First-principles data

compound  space group  method  result
Hf2Se3S  P-3m1  r²SCAN+rVV10  bulk modulus 36 GPa
Sc₂InSn  No. 123  r²SCAN  wavelength (dip in reflectance) 610 nm; reflectance (dip in reflectance) 47 %
Sc₅Ni₂As  No. 140  r²SCAN  field gradient Vzz (Ni) 5.38 ×10²¹ V/m²; field gradient's asymmetry (Ni) 0.01; quadrupole coupling size (Ni) 21.1 MHz; highest NQR line (Ni) 10.5 MHz; field gradient Vzz (As) 4.57 ×10²¹ V/m²; field gradient's asymmetry (As) 0.00
FrRb₅Zn₂O₅  No. 8  r²SCAN  distance to the next valence band 0.00 eV
Fr₂Cu₂HfSe₄  No. 21  r²SCAN+rVV10  calculated least direct gap 2.18 eV; calculated band gap with spin-orbit coupling 2.02 eV; calculated least direct gap with spin-orbit coupling 2.17 eV
yttrium disulfide (YS₂)  No. 62  r²SCAN + SOC  valence spin splitting 0.00 meV; valence spin splitting coefficient α 0.00 eV Å; conduction spin splitting 0.00 meV; conduction spin splitting coefficient α 0.00 eV Å
Ra₂FePuO₆  No. 225  r²SCAN+U  nearest neighbours (Fe–O) 2.06 Å; nearest neighbours (Pu–O) 2.15 Å; nearest neighbours (Ra–O) 2.98 Å
Hf₄ZrC₄  No. 87  r²SCAN  interband ε2 (3 eV) 10; interband ε2 (5 eV) 7.6
NiAuSn₂  No. 59  r²SCAN  volume 20.0 Å³/atom
Ba₄TaAs₄  No. 137  HSE06  calculated gap of one spin 1.59 eV
Sc₄PdPt₂  No. 166  r²SCAN  mean Bader basin volume (Sc) 11.5 Å³; mean Bader basin volume (Pd) 22.4 Å³; mean Bader basin volume (Pt) 34.2 Å³
C₁₀H₁₄  No. 14  r²SCAN+rVV10  mean Bader basin volume (C) 10.4 Å³; mean Bader basin volume (H) 6.9 Å³